First-principles data

When rhombohedral MgPbF6 in R-3, #148 is calculated with PBEsol, the computed VBM–CBM gap is 3.27 eV.
We ran LDA on a Sc_Y center (12-fold site) in monoclinic Y4CuIn in P21/m, #11 (1 in 16) (remark: doubtful: it includes the strain energy of another functional's geometry) and found that its substitutional energy is 0.12 eV.
We ran PBEsol on orthorhombic Hf2Pt3Ni3 in Pmmm, #47 and found that its volume is 14.2 A^3/atom.
When a film, in (001) orientation, of Ag4Cu5 (about 12 Å thick ({531} on the underlying cubic axes), with Al for the outermost Ag) is calculated with PBEsol, the ⟨dNN⟩ is 2.519 Å, the out-of-plane distance between the outermost atoms is 10.14 Å and the substituent–host nearest-neighbor distance in the film is 2.428 Å.
When a V_O^{0} center (site 1 of 4) in tetragonal ordered Mg0.875Zn0.125O in P4/mmm, #123 (32-atom cell) is calculated with PBEsol, the computed width of the largest electronic gap close to EF is 1.917 eV and the computed occupied-unoccupied gap is 1.917 eV.
When a (100)-oriented surface of tetragonal ordered Hf0.5Ti0.5TaGe in I4mm, #107 (7.6 Å film) is calculated with HSE06, the computed VBM–CBM gap is 0.00 eV.
We ran SevenNet-l3i5 (machine-learned potential) on Ir2NiO6 in P42/mnm and found that its volume is 10.9 A^3/atom.
When the (11-20) surface of Y3PS2 in P-3m1 (3.9 Å film) is calculated with PBEsol, the E_surf is 1.29 J/m2.
When RhNi3Al4 in P4/mmm is calculated with HSE06 (remark: doubtful: it includes the strain energy of another functional's geometry), the ΔHf is -0.87 eV/atom.
When hexagonal TaSn2 in P6222, #180 is calculated with r²SCAN+SOC (remark: doubtful: it includes the strain energy of another functional's geometry), the ΔHf is 0.13 eV/atom.
We ran LDA on a (001)-oriented surface of monoclinic VMo4 in C2/m, #12 (10.7 Å film) and found that its electronic DOS in a window of about ±0.2 eV centered on the Fermi energy is 0.779 states/eV per atom.
We ran HSE06 on a (001)-oriented surface of monoclinic Sr2Ga2Ge in C2/m, #12 (10.5 Å film) and found that its computed VBM–CBM gap is 0.00 eV.
We ran r²SCAN-L on Ca substituting for Ba in Ba2Mg17 in R-3m (1 in 4) and found that its electronic DOS in a window of about ±0.4 eV centered on the Fermi energy is 0.508 states/eV per atom.
We ran LDA on a V_Ge^{0} center in orthorhombic CoGeTe in Pbca, #61 (24-atom cell) (remark: doubtful: the moment doesn't fit the electron count, so bands are partly filled on this k-mesh) and found that its total spin moment per cell is 1.615 Bohr magnetons and its largest local magnetic moment (spin contribution) is 0.694 Bohr magnetons.
We ran HSE06 on a Zr_Ti center (next to 3 Al, 12 Mn and 1 Ti) in trigonal Ti3Mn8Al in P3m1, #156 (1 in 9) (remark: doubtful: the cells may differ in a second way, such as a distortion that only some of them made, so their differences needn't come from the stated change) and found that its electronic DOS in a window of about ±0.4 eV centered on the Fermi energy is 0.572 states/eV per atom.
We ran PET-OMAD-S (machine-learned potential) on monoclinic ordered HfTa0.5Nb1.5WSi2 in Pm, #6 and found that its aggregate shear-wave velocity VS is 2.712 km/s and its elastic Debye temperature θD is 357.8 K.
When InGaSe2 in Pmma is calculated with HSE12s, the computed VBM–CBM gap is 1.56 eV.
When a neutral O vacancy (next to 1 Hf and 2 Sn) in HfSnO4 in Pmmm (24-atom cell) is calculated with HSE06, the computed width of the largest electronic gap close to EF is 1.655 eV and the computed occupied-unoccupied gap is 1.655 eV.
When hexagonal CsSnBi in P63mc, #186 is calculated with LAK (remark: doubtful: it includes the strain energy of another functional's geometry), the ΔHf is -0.33 eV/atom.
We ran HISS on the (010) surface of Ca2Cu2Sn in C2/c (11.2 Å film) and found that its computed VBM–CBM gap is 0.00 eV.
When monoclinic Hf4Ti8BiSb3 in Cm, #8 is calculated with PET-MAD-S 1.6 (machine-learned potential), the volume is 19.8 A^3/atom.
When an As_Se center in monoclinic Ag2CdSiS2Se2 in C2, #5 (1 in 8) is calculated with HSE06 (remark: doubtful: it includes the strain energy of another functional's geometry), the substitutional energy is 1.83 eV.
We ran optPBE-vdW on the (10-10) surface of La3NiIn3Ge2 in P-62m (6.5 Å film) and found that its electronic DOS in a window of about ±0.2 eV centered on the Fermi energy is 0.568 states/eV per atom.
When MgSnFeF6 in C2 is calculated with HSE06, the largest local magnetic moment (spin contribution) is 3.565 Bohr magnetons.